Simulation summary

titanium selenide (Ti5Se8) [C2/m, No. 12], neutral B_i defect, 26-atom simulation cell, Se-rich chemical potentials / PBEsol / formation energy 1.9 eV
RuRhCo intermetallic [I4mm, No. 107], neutral Co_Rh defect, 27-atom cell, μi = μi(pure element) / r2SCAN / formation energy 0.4 eV